With HSE06 hybrid DFT, we obtain for orthorhombic BiF3 a theoretical least direct gap of 6.28 eV, a theoretical band gap with spin-orbit coupling of 5.03 eV and a theoretical least direct gap with spin-orbit coupling of 5.16 eV.
With HSE06 hybrid DFT, we obtain for CsAu2AsS4 (#23) a theoretical least direct gap of 2.23 eV, a theoretical band gap with spin-orbit coupling of 2.16 eV and a theoretical least direct gap with spin-orbit coupling of 2.16 eV.
Calculations on CeYbCuTe3 (Cmcm) with r²SCAN+rVV10 yield a theoretical least direct gap of 0.15 eV and a theoretical band gap with spin-orbit coupling of 0.00 eV.
Calculations on Na4ReO4N (#79) with HSE06 hybrid DFT yield a theoretical least direct gap of 4.05 eV, a theoretical band gap with spin-orbit coupling of 4.00 eV and a theoretical least direct gap with spin-orbit coupling of 4.00 eV.